First-principles data

r2SCAN ΔSCF on r2SCAN+rVV10 geometries run on hydroxylated hexagonal La2O3(0001) surface at a coverage of 10.0 OH nm⁻², Ta atom (in Cl4Ta; bonded to 4 Cl, and to O of the surface) of the adsorbed product of the step O-H* + TaCl5 → O-TaCl4* + HCl, θ = 0.83 nm⁻² (remark: not checked against measurements; one of several forms of this termination; the surface is metastable, as it has a lower form; the product may have lower forms; less sure for a transition metal in a compound) finished: initial-state part of the Ta 4f7/2 shift (relative to Ta bonded to 5 Cl in gaseous TaCl5) = -1.84 eV